Within r2SCAN, Rb2CaCl2I2 in #139 is found to have a mh* (harmonic average over directions) of 1.361 m_e. Within HSE06, Ag3BiSe4 in #121 is found to have a computed band gap of 0.00 eV. Within r2SCAN-L, BaGaBO3F2 in #176 (lattice parameters set to BaAlBO3F2 values) is found to have a computed band gap of 5.67 eV. Within SevenNet-0 (machine-learned potential), Cd3ZnSeTe3 in #160 ((10-10) plane strained biaxially by -2.25%, remaining dimensions unchanged) (remark: without LO-TO splitting) is found to have a top zone-centre optical mode of 200 cm⁻¹. PbGaAlSe4 in #125 was studied in HSE06, where its formation energy equals -0.80 eV/atom. Within MACE-MPA-0 (machine-learned potential), AlRh2Si in #123 is found to have a shear modulus (VRH average) of 65.14 GPa, an E_Hill of 177.3 GPa, an elastic stiffness constant C11 of 375.0 GPa, an elastic stiffness constant C12 of 144.6 GPa, an elastic stiffness constant C13 of 194.6 GPa and an elastic stiffness constant C33 of 200.5 GPa. ordered Cs2Te0.5Se0.5 in #123 was studied in vdW-DF-cx, where its elastic stiffness constant C33 equals 24.24 GPa, its elastic stiffness constant C44 equals 2.83 GPa, its ν_VRH equals 0.373, its vL (polycrystal) equals 2.244 km/s, its transverse elastic wave velocity in the polycrystal equals 1.010 km/s and its Debye temperature ΘD from the average sound velocity equals 91.06 K. Hf2CrIn in #123 was studied in PBEsol, where its average DOS within approximately ±0.2 eV of the Fermi level equals 0.722 states/eV per atom, its average band velocity magnitude at EF equals 3.258 10⁵ m/s, its shear modulus (VRH average) equals 53.00 GPa, its E_Hill equals 139.9 GPa, its elastic stiffness constant C11 equals 213.8 GPa and its elastic stiffness constant C12 equals 81.65 GPa. Within r2SCAN, ordered Cd0.75Hg0.25Te in #160 is found to have a ρ of 6.162 g/cc, an average nearest-neighbor distance ⟨dNN⟩ of 2.840 Å, an a-axis length of 4.642 Å, a c-axis length of 45.42 Å and a ⟨d⟩ from the Te site to its 4 NNs of 2.841 Å. Within HSE06, CaTiSiO5 in C2/c is found to have a formation energy of -3.19 eV/atom. Experiment gives CaTiSiO5 (P21/c) a formation enthalpy of -2603.3 kJ/mol (298 K). Within r2SCAN, BeInAlTeSe3 in #1 is found to have a formation energy of -0.77 eV/atom. Within PBEsol, zircon-type GdAsO4 ([110]–[001] shear strain: +3.38%) is found to have a softest optical mode frequency at q = 0 (negative if unstable) of 81.06 cm⁻¹. Mg3Cd3Se5Te in P3m1 (-2.4% uniaxial strain along [0001], other dimensions held) was studied in DD-RSH-CAM, where its computed band gap equals 2.01 eV. Within r2SCAN, Zn2Cd3HgO6 in #1 is found to have a Debye temperature ΘD from the average sound velocity of 225.8 K. Cs3La3TeS5 in #8 was studied in PBEsol, where its formation energy equals -1.81 eV/atom. Within r2SCAN+D4, ordered Cs0.2Rb0.8Cl in #71 is found to have a formation energy of -2.26 eV/atom. Within r2SCAN, LiRuF6 in #149 (biaxial ε∥ = +1%, (11-20) plane) is found to have a largest single-site spin moment (m_max) of 1.833 μB, an energy difference ΔE with respect to the unstrained lattice of 0.513 meV per atom and a direction-averaged in-plane stress σip (positive for tension) of 0.683 GPa. Within HSEsol, Zn2GeO4 in #121 is found to have a computed direct gap Eg,dir of 3.854 eV. Measurements on Zn2GeO4 (R-3) find a band gap of 4.68 eV. NbNi4 in I4/m was studied in HSE06, where its elastic stiffness constant C33 equals 289.5 GPa, its elastic stiffness constant C44 equals 110.4 GPa, its ν_VRH equals 0.347, its vL (polycrystal) equals 5.885 km/s, its transverse elastic wave velocity in the polycrystal equals 2.847 km/s and its Debye temperature ΘD from the average sound velocity equals 419.9 K. Within PBEsol, Nb3Ru in #71 is found to have a ρ(300 K) of 9.7 μΩ cm. Within HSE06, In2GaAuO6 in #2 is found to have an effective mass of electrons of 0.26 m_e. Within BEEF-vdW, Ti3Pt3GeSi2 in Imm2 is found to have a computed direct gap Eg,dir of 1.006 eV. MgGeAs2 in #33 was studied in r2SCAN, where its softest optical mode frequency at q = 0 (negative if unstable) equals 57.75 cm⁻¹. Within r2SCAN, Ti2Cr in #63 (uniaxial strain ε = +2.4% along [010]) is found to have a volume per atom of 15.2 Å³/atom. ZnAlSbSe in R3m was studied in HSE06, where its computed band gap equals 0.97 eV. Within r2SCAN, Hg2SnSiAs4 in I-42m (remark: without LO-TO splitting) is found to have a top zone-centre optical mode of 378 cm⁻¹. Within r2SCAN, LaAgIn2 in R3m is found to have a ρ of 7.868 g/cc, an average nearest-neighbor distance ⟨dNN⟩ of 3.196 Å, an a-axis length of 5.219 Å, a c-axis length of 12.79 Å and a ⟨d⟩ from the La site to its 11 NNs of 3.331 Å. Within SOGGA, Ca3Se2Te in #164 is found to have a mh* (harmonic average over directions) of 0.373 m_e, a shear modulus (VRH average) of 31.30 GPa, an E_Hill of 77.21 GPa, an elastic stiffness constant C11 of 87.34 GPa and an elastic stiffness constant C12 of 24.64 GPa. Within r2SCAN, Cd2Zn4S5Se in #160 is found to have a volume per atom of 21.9 Å³/atom. Within PBEsol, Zr3Cu3SiGe2 in P-62m is found to have a formation energy of -0.63 eV/atom. Within DD-RSH-CAM, Mg5Se2STe2 in Cm is found to have a computed band gap of 3.28 eV. LiTaN2 in #122 was studied in PBEsol (remark: doubtful), where its mh* (harmonic average over directions) equals 1.563 m_e.